Calculated properties

When SnSi$_{3}$O$_{8}$ (P3) is calculated with r2SCAN-L (remark: doubtful), the hole effective mass (harmonic mean over directions) is 2.455 mₑ.
When Zr$_{6}$PdSe$_{2}$ (zirconium palladium selenide) (P-62m) is calculated with PET-MAD-S 1.6 (machine-learned potential), the E$_{form}$ is -0.8 eV per atom.
When intermetallic PdCu$_{3}$(100) (I4/mmm) (3.7 Å thick) is calculated with DFT (PBEsol) (remark: doubtful: the k-mesh, or the interpolation on it, may be too coarse), the vacuum work function is 5.0 eV.
We ran HISS on the (100) face of CeRh$_{2}$Ge$_{2}$ (cerium rhodium germanide) (I4/mmm) (6.2 Å thick) and found that its near-Fermi-level density of states (DOS, window half-width ≈ 0.2 eV) is 0.409 states/eV per atom, its spin polarisation near the Fermi level is -7.81 % and its maximum site-projected spin moment is 1.058 Bohr magnetons.
When intermetallic TiPtIn (P-62m) is calculated with MACE-MPA-0 (machine-learned potential), the E$_{form}$ is -0.6 eV per atom.
We ran MACE-MPA-0 (machine-learned potential) on YIrGe (yttrium iridium germanide) (Pnma) and found that its volume per atom is 19 Å³ per atom.
When Pb2HgF6 (Immm) is calculated with PET-MAD-S 1.6 (machine-learned potential), the E$_{form}$ is -2.3 eV per atom.
When Sc$_{2}$S$_{3}$ (scandium sulfide) (Fddd) is calculated with DFT-LDA (remark: doubtful: it includes the strain energy of another functional's geometry), the E$_{form}$ is -2.2 eV per atom. Experiment gives Sc2S3 (Fddd) a formation enthalpy of -1171.5 kJ/mol, or -2.4284 eV/atom (298 K).
When the (001) surface of CaRhP (P213) (12.3 Å film) is calculated with DFT (PBEsol), the near-Fermi-level density of states (DOS, window half-width ≈ 0.2 eV) is 0.507 states/eV per atom.
When the neutral hafnium vacancy (site 1 of 2) in Hf$_{3}$Ta$_{2}$NbC$_{6}$ (hafnium tantalum niobium carbide) (P-3m1) (36-atom host supercell) is calculated with r2SCAN+D3(BJ)+SOC, the near-Fermi-level density of states (DOS, window half-width ≈ 0.4 eV) is 0.229 states/eV per atom.
When Cs$_{2}$SnCl$_{3}$Br(100) (I4mm) (11.0 Å thick) is calculated with DFT (r2SCAN), the γ$_{surf}$ is 0.1 J m-2.
We ran DFT (r2SCAN) on neutral interstitial carbon in KBC$_{4}$N$_{4}$ (I4$_{1}$/a) (supercell size: 40 atoms, reference: pure elements) and found that its formation enthalpy is 2.5 eV.
When YCuSTe(010) (P2$_{1}$/c) (11.0 Å thick) is calculated with DFT (PBEsol), the electron affinity (EA) is 4.8 eV.
We ran DFT (r2SCAN) on a molybdenum dopant on an iron site in intermetallic MnFe (P-6m2) (substitution level 1/18) and found that its ΔE$_{sub}$ is 0.3 eV.
We ran r2SCAN+D4 on a cadmium dopant on an indium site (next to 2 As and 2 N) in In$_{2}$Al$_{2}$NAs$_{3}$ (Amm2) (dopant: Cd, 12.5%) and found that its near-Fermi-level density of states (DOS, window half-width ≈ 0.4 eV) is 0.234 states/eV per atom.
We ran MACE-MPA-0 (machine-learned potential) on the (100) face of Y$_{2}$Sc$_{3}$GaN$_{6}$ (yttrium scandium gallium nitride) (C2/m) (13.7 Å thick) and found that its γ$_{surf}$ is 0.9 J m-2.
We ran HSE12s on intermetallic Zr$_{2}$V$_{3}$Ir (P6$_{3}$/mmc) and found that its near-Fermi-level density of states (DOS, window half-width ≈ 0.4 eV) is 0.653 states/eV per atom.
We ran DFT (r2SCAN) on intermetallic FePt$_{2}$Ni(100) (I-4m2) (3.7 Å thick) (remark: doubtful) and found that its spin polarisation near the Fermi level is -54.17 %.
We ran hybrid DFT (HSE06) on a germanium dopant on an antimony site (next to 1 Al and 3 In) in InAl$_{5}$P$_{4}$Sb$_{2}$ (P3m1) (substitution level 1/6) and found that its near-Fermi-level density of states (DOS, window half-width ≈ 0.4 eV) is 0.049 states/eV per atom.
We ran DFT (r2SCAN) on a neutral tin-on-indium antisite in intermetallic SrAgIn$_{2}$Sn (I4mm) (supercell size: 25 atoms, reference: pure elements) and found that its formation enthalpy is 0.4 eV.
When the (11-20) face of InGaP$_{2}$ (indium gallium phosphide) (P3m1) (4.0 Å thick) is calculated with HSE06@PBE, the electron affinity (EA) is 3.5 eV.
When RuCoAl2 (Cmmm) is calculated with hybrid DFT (HSE06), the near-Fermi-level density of states (DOS, window half-width ≈ 0.4 eV) is 0.303 states/eV per atom.
When intermetallic ScTa$_{4}$Fe$_{5}$ (P4/mmm) is calculated with DFT (r2SCAN), the net magnetization is 0.3 μ_B/atom.
When Y4Fe4InGa (C2/m) is calculated with DFT (PBEsol), the theoretical bandgap is 0.0 eV.
We ran DFT (r2SCAN) on Sr$_{4}$Pt$_{2}$Cu$_{6}$PbAs$_{7}$ (Cm) (two solute atoms far from each other) (remark: doubtful: the cells may differ in a second way, such as a distortion that only some of them made, so their differences needn't come from the stated change) and found that its energy change ΔE on forming the pair from isolated defects is -0.210 eV.
When the (001) surface of NiGe (P4/nmm) (14.4 Å film) is calculated with DFT (PBEsol), the vacuum work function is 4.6 eV.
When a strontium dopant on a gadolinium site in intermetallic GdSn$_{3}$ (P4/mmm) (substitution level 1/8) is calculated with DFT (PBEsol), the a is 4.661 Å, the c-axis lattice parameter is 4.666 Å, the average nearest-neighbor distance at the 12-coordinate dopant site is 3.333 Å and the relative variation of the volume per atom is 1.009 %.
When a (101)-cut slab of Ca$_{3}$W$_{2}$N$_{6}$ (calcium tungsten nitride) (slab thickness of about 8 Å, indexed in the ordered cell, N atoms nearest the surface replaced with P) is calculated with hybrid DFT (HSE06), the theoretical lowest direct band-gap energy E$_{dir}$ is 1.358 eV.
When an indium dopant on a magnesium site (20-fold site) in intermetallic MgNi$_{3}$ (C2/m) (substitution level 1/9) is calculated with DFT (PBEsol), the ΔE$_{sub}$ is 0.4 eV.
When intermetallic Pd$_{2}$CuSn$_{4}$(10-11) (R-3m) (3.7 Å thick) is calculated with DFT (r2SCAN), the γ$_{surf}$ is 0.7 J m-2.
We ran DFT-LDA on an antimony dopant on a tellurium site (site 2 of 2) in Mo$_{4}$S$_{5}$SeTe$_{2}$ (Pm) (substitution level 1/4) and found that its theoretical maximum gap around the Fermi energy is 0.438 eV and its theoretical E$_{gap}$ (HOMO-LUMO) is 0.000 eV.
We ran hybrid DFT (HSE06) on a (110) film of TiRu2Ni3Al4 (about 8 Å thick, with Pt for the outermost Al) and found that its vacuum work function is 5.0 eV.